Computed values

At the rev-vdW-DF2 level, the band of the symmetric C-H stretch of CH2 bonded to C and Zn (one mode per cell) at the reacting site after the step O-H* + ZnEt2 → O-ZnEt* + C2H6 on OH-terminated amorphous InGaZnO₄ (6.9 OH nm⁻²) (in-plane cell area of 1.2 nm²) (remark: such values missed their lab check in r2SCAN+rVV10; one small patch, and a learned potential made the glass; the product may have lower forms) shows a vibrational frequency in the harmonic approximation of 2943 cm-1. At the rev-vdW-DF2 level, the band of the antisymmetric N-H stretch of hydrogen-bonded NH2 bonded to Al (one mode per cell) at the reacting site before the step N-H* + N-Hf(NH2)3* → (N)2Hf(NH2)2* + NH3 (earlier: HfCl4 binds at N-H and loses Cl as HCl, then NH3 replaces the grafted group's Cl with NH2, releasing HCl (three times)) on NH₂/H-terminated AlN(101̄0) (one NH₂ on each surface Al, one H on each surface N) (in-plane cell area of 0.9 nm²) shows a vibrational frequency in the harmonic approximation of 3417 cm-1. At the DFT (r2SCAN) level, a pair made of Al replacing Zn and Na replacing Zn in ZnO (charge 0, C1 symmetry, local vibrational mode: the highest of 7, mainly a stretch of O-Al) (remark: its lab check passed, but had no case like this) shows a vibrational frequency in the harmonic approximation of 765 cm-1 and a harmonic LVM frequency with one ¹⁶O located 1.75 Å from the defect Al replaced by ¹⁸O of 740 cm-1. According to rev-vdW-DF2, the band of the Hf-N stretch of N bonded to two C and Hf (mixed with the rock of CH3 bonded to N; 2 modes per cell) at the reacting site after the step Hf(NMe2)4 → Hf(NMe2)3* + NMe2* on clean Al(111) (in-plane cell area of 1.1 nm²) (remark: such values missed their lab check in r2SCAN+rVV10; the product may have lower forms) has an intensity-weighted average harmonic wavenumber of 518 cm-1. According to DFT (r2SCAN), a pair made of N replacing O and Ti replacing In in c-In₂O₃ (charge +3, C1 symmetry, further mode above the host's phonon bands: the 2nd highest of 2, largest on an O with 4 In as neighbours) has a vibrational frequency in the harmonic approximation of 647 cm-1. At the r²SCAN+rVV10 level, the band of the antisymmetric deformation of GeH3 bonded to Ge (2 modes per cell) at the reacting site after the step Ge2H6(g) → Ge2H5* + H* (at the two atoms of one dimer (bare Si and bare Ge)) on otherwise H-terminated Si(001)-2×1 (in-plane cell area of 2.4 nm²) (remark: the product may have lower forms) shows an intensity-weighted average harmonic wavenumber of 879 cm-1 and a vibrational wavenumber in the harmonic approximation with hydrogen exchanged for deuterium of 624 cm-1. According to rev-vdW-DF2, the band of the rock of CH3 bonded to three Mo (the higher in wavenumber of 2 such; one mode per cell) at the reacting site after the step InMe3 → InMe2* + Me* on clean Mo(110) (in-plane cell area of 1.1 nm²) (remark: such values missed their lab check in r2SCAN+rVV10; the product may have lower forms) has a vibrational frequency in the harmonic approximation of 554 cm-1. At the RPBE at r²SCAN's lattice level, vanadium (V, which isn't a vacancy) on Si's site next to interstitial H in 4H-SiC (P63mc) (4H polytype, charge -1, nearly C3v symmetry, local vibrational mode: the 2nd highest of 3) shows a vibrational frequency in the harmonic approximation of 1232 cm-1.